Within rev-vdW-DF2, a neutral vacancy on the Se sublattice (VSe) (next to 2 Cd, 1 Hg and 1 Zn) in Cd1 Hg1 Se4 Zn2 in Pm (32-site supercell, all Δμ = 0 relative to the elemental phases) (remark: doubtful: it includes the strain energy of another functional's geometry) is found to have a formation enthalpy of 1.0 eV.
The (0 0 1) face of alpha-spodumene (LiAlSi2O6) (7.4 Å thick layer) was studied in HSE06, where its theoretical E_gap equals 4.8 eV.
Within GGA-PBEsol, Nb replacing Si (NbSi) in Zn2SiO4 phase II (sublattice concentration 1/4) is found to have a substitution energy E_sub of 2.3 eV.
Within GGA-PBEsol, Ba1 In2 Ir1 (0 0 1) in Cmcm (12.1 Å thick layer) is found to have an average DOS within approximately ±0.2 eV of the Fermi level of 0.574 states/eV per atom.
A neutral vacancy on the Cu sublattice (VCu) (next to 10 Cu and 2 Mg) in Cu5 Mg1 in R32 (24-atom supercell) was studied in HSE06, where its average DOS within approximately ±0.4 eV of the Fermi level equals 0.259 states/eV per atom.
Pt5 W1 (10-10) in R32 (4.2 Å thick layer) was studied in GGA-PBEsol, where its work function φ equals 5.2 eV.
Within LDA, Au substituting for Ag in KAgF6 in R-3m (1 in 4) (remark: doubtful: it includes the strain energy of another functional's geometry) is found to have a substitution energy E_sub of -1.1 eV.
Within optB88-vdW, Mg1 Nb1 Ti2 (1 1 0) in P4/mmm (7.0 Å thick layer) (remark: doubtful: it includes the strain energy of another functional's geometry) is found to have a surface energy of 1.7 J m-2.
Within vdW-DF2, Au substituting for Al (site 1 of 2) in D022 TiAl3 in I4/mmm (1 in 27) (remark: doubtful: it includes the strain energy of another functional's geometry) is found to have a substitution energy E_sub of 0.9 eV.
Within r²SCAN, P replacing Sb (PSb) in B2 USb (sublattice concentration 1/16) is found to have a substitution energy E_sub of -0.4 eV.
Cr substituting for Hf in rock-salt HfC in Fm-3m (1 in 16) was studied in HSEsol, where its average DOS within approximately ±0.4 eV of the Fermi level equals 0.137 states/eV per atom, its spin polarisation in the vicinity of the Fermi level equals 22.85 % and its maximum site-projected spin moment equals 2.630 μ_B.
Within r²SCAN, Al1 Cu2 Pt1 (0 1 0) in C2/m (6.9 Å thick layer) (remark: doubtful) is found to have an average DOS within approximately ±0.2 eV of the Fermi level of 0.373 states/eV per atom.
Ge2 O16 Si4 Sn1 Zr1 in Cm was studied in MS2 (remark: doubtful: it includes the strain energy of another functional's geometry), where its E_f equals -2.4 eV per atom.
Within r²SCAN, Cu5 Ta1 (1 0 1) in P4/mmm (10.5 Å thick layer) is found to have a work function φ of 4.5 eV.
Within GW (G0W0@r²SCAN), a neutral vacancy on the Se sublattice (VSe) (site 2 of 5) in Mg1 S1 Se5 Zn5 in Pm (24-atom supercell) is found to have a theoretical largest eigenvalue gap in the neighborhood of the Fermi level of 2.288 eV and a theoretical energy of the lowest unoccupied state relative to the highest occupied state of 2.288 eV.
The (010) surface of B3PAsSb in Cm (6.8 Å film) was studied in PBEsol+D3(BJ), where its ionization potential equals 5.2 eV.
Within r²SCAN, the (11-20) surface of BaPdCuGa in R3m (4.4 Å film) is found to have a work function φ of 3.0 eV.
Within GGA-PBEsol, Ga4 Mg1 Yb1 (11-20) in P-6m2 (8.7 Å thick layer) is found to have an average DOS within approximately ±0.2 eV of the Fermi level of 0.755 states/eV per atom.
Within vdW-DF-cx, a two-dimensional structure of Bi1 Cu1 P2 Se6 in R-3 (1-layer-thick film) (remark: doubtful) is found to have an ionization potential of 5.9 eV.
A neutral As-on-In antisite (site 6 of 6) in In6P2As3Sb in P1 (24-atom cell) was studied in r²SCAN, where its average outward relaxation of the first-neighbor shell around the defect equals -0.030 Å and its maximum change in position of a host atom equals 0.128 Å.
Within r²SCAN+D3(BJ)-ATM, Ag2 Ba4 Pt1 (1 1 0) in C2/m (9.0 Å thick layer) is found to have a work function φ of 2.4 eV.
Within AM05, Au5 Co2 Fe2 Ni3 in Cm is found to have an average DOS within approximately ±0.4 eV of the Fermi level of 0.916 states/eV per atom, a spin polarisation in the vicinity of the Fermi level of -61.63 % and a maximum site-projected spin moment of 2.926 μ_B.
Within LDA, a neutral vacancy on the S sublattice (VS) (site 1 of 2) in a sheet of S1 Sb2 Se1 Te1 (20-site supercell, all Δμ = 0 relative to the elemental phases) (remark: doubtful: it includes the strain energy of another functional's geometry) is found to have a formation enthalpy of 1.8 eV.
Within SOGGA11, Al replacing Ni (AlNi) (site 2 of 5) in Co1 Mn2 Ni8 Pt1 in P2/m (6.25% Al-doped) is found to have an average DOS within approximately ±0.4 eV of the Fermi level of 1.456 states/eV per atom, a spin polarisation in the vicinity of the Fermi level of -4.28 %, a net μ_spin per cell of 21.3 μ_B and a maximum site-projected spin moment of 2.947 μ_B.
Au4 Co3 Sc2 in Fmmm was studied in MACE-MPA-0 (machine-learned potential), where its E_f equals -0.4 eV per atom.
Au substituting for Si (site 2 of 2) in α-Si3N4 in P31c (1 in 12) was studied in TM (remark: doubtful: it includes the strain energy of another functional's geometry), where its substitution energy E_sub equals 9.9 eV.
Within r²SCAN, Cu1 In3 Ir2 Mg3 (10-10) in P-62m (13.2 Å thick layer) is found to have a surface energy of 1.3 J m-2.
Within AM05, Au5 In2 (0 0 1) in C2/c (3.8 Å thick layer) (remark: doubtful: it includes the strain energy of another functional's geometry) is found to have a surface energy of 1.1 J m-2.
Within r²SCAN, the (010) surface of HfPd6Zn5 in Cmmm (12.0 Å film) is found to have a surface energy of 1.5 J m-2.
Within HSE06, Se substituting for P (site 4 of 6) in In7P6Sb in P1 (1 in 12) is found to have a theoretical largest eigenvalue gap in the neighborhood of the Fermi level of 0.535 eV and a theoretical energy of the lowest unoccupied state relative to the highest occupied state of 0.000 eV.
Within r²SCAN, the (100) surface of K2TiF5 in Immm (8.0 Å film) is found to have a maximum site-projected spin moment of 0.795 μ_B.
Within optPBE-vdW, C14 Laves phase YbCd2 (10-10) (15.4 Å thick layer) is found to have an average DOS within approximately ±0.2 eV of the Fermi level of 0.576 states/eV per atom.